crystal; symmetry; system; functional; energy difference ΔE with respect to the unstrained lattice [meV atom⁻¹]; uniaxial tensile stress (negative in compression) [GPa]
Hg3ZnTe4; Pm; uniaxial [100] strain of -1.2%; PBEsol; 0.935; -0.760